Computed values

At the r²SCAN level, Ar trapped at a vacancy of Ti in TiSi (Pnma) (Ar next to 7 Si and 4 Ti) (remark: not checked against measurements; the small cell strains the interstitial, raising its energy) shows a binding energy of interstitial Ar to the vacancy (positive if they attract, without zero-point energy) of 4.49 eV and a binding energy of interstitial Ar to the vacancy (positive if they attract, with zero-point energy) of 4.50 eV.
At the r²SCAN level, Ar trapped at a vacancy of Ti in TiC (Fm-3m) (Ar next to 5 Ti and 9 C, host C displaced off the lattice sites) (remark: not checked against measurements; the lowest interstitial has a host atom off its site, which may take a high barrier to reach; the lone vacancy reconstructs, with host C displaced off the lattice sites) shows a binding energy of interstitial Ar to the vacancy (positive if they attract, without zero-point energy) of 4.66 eV and a binding energy of interstitial Ar to the vacancy (positive if they attract, with zero-point energy) of 4.66 eV.
According to PBEsol on rescaled r2SCAN geometries, Ar bound to the Si vacancy in iridium monosilicide (Pnma, no. 62) (Ar coordinated by 6 Ir and 2 Si) (remark: not checked against measurements; the small cell strains the interstitial, raising its energy) has a binding energy of interstitial Ar to the vacancy (positive if they attract, without zero-point energy) of 3.45 eV and a binding energy of interstitial Ar to the vacancy (positive if they attract, with zero-point energy from r2SCAN) of 3.45 eV.
At the r2SCAN+rVV10 on rescaled r2SCAN geometries level, Ar bound to the C vacancy in Ti2AlC (P63/mmc, no. 194) (Ar coordinated by 6 Ti) (remark: not checked against measurements) shows a binding energy of interstitial Ar to the vacancy (positive if they attract, without zero-point energy) of 0.46 eV and a binding energy of interstitial Ar to the vacancy (positive if they attract, with zero-point energy from r2SCAN) of 0.45 eV.